* K2CuAs [Cmcm, #63], Vac_{As}× center, 32-atom supercell: PBE+D3(BJ) (remark: doubtful: the moment doesn't fit the electron count, so bands are partly filled on this k-mesh) total spin magnetic moment of the cell 0.893 μB, largest single-site spin moment (m_max) 0.027 μB
* Mg3CdZn2O6 [P3m1], N substituting for O (site 2 of 6), 4.17% N: PBE total spin magnetic moment of the cell 0.995 μB, largest single-site spin moment (m_max) 0.369 μB
* LaYTa2O8 [C2, #5], Vac_{Ta}× center (site 1 of 2), 24-atom supercell: r²SCAN total spin magnetic moment of the cell 1 μB, largest single-site spin moment (m_max) 0.300 μB
* GaAlB4N6 [Cm, #8], Vac_{N}× center (site 6 of 6), 36-atom supercell: LDA (remark: doubtful) total spin magnetic moment of the cell 0.332 μB, largest single-site spin moment (m_max) 0.052 μB
* InAl3O6 [R3], Ce substituting for Al (site 3 of 3), 1 in 12: PBE+D3(BJ) total spin magnetic moment of the cell 1 μB, largest single-site spin moment (m_max) 1.013 μB
* K2PtCl4 [P4/mmm, #123], Sb_{Pt} center, 1 out of 4: PBEsol total spin magnetic moment of the cell 1 μB, largest single-site spin moment (m_max) 0.269 μB
* MgCd2ZnS2O2 [Amm2], neutral Cd vacancy, 32-atom cell: PW91 total spin magnetic moment of the cell 2 μB, largest single-site spin moment (m_max) 0.355 μB
* Al2CS [R3m, #160], Vac_{Al}× center (3-fold site), 28-atom supercell: LDA total spin magnetic moment of the cell 2.989 μB, largest single-site spin moment (m_max) 0.729 μB
* HfZr3O8 [Amm2], Lu substituting for Zr (site 2 of 2), 1 in 6: LAK total spin magnetic moment of the cell 1 μB, largest single-site spin moment (m_max) 0.085 μB
* K2SnO3 [Pnma, #62], Vac_{K}× center, 24-atom supercell: LDA total spin magnetic moment of the cell 1 μB, largest single-site spin moment (m_max) 0.313 μB
* Ag10SbPS8 [Cm], neutral Cu interstitial, 40-atom cell: PBEsol (remark: doubtful: the moment doesn't fit the electron count, so bands are partly filled on this k-mesh) total spin magnetic moment of the cell 0.742 μB, largest single-site spin moment (m_max) 0.074 μB
* beta-SiC, Sb_{Si} center, 1 out of 16: PBEsol (remark: doubtful: the moment doesn't fit the electron count, so bands are partly filled on this k-mesh) total spin magnetic moment of the cell 0.759 μB, largest single-site spin moment (m_max) 0.019 μB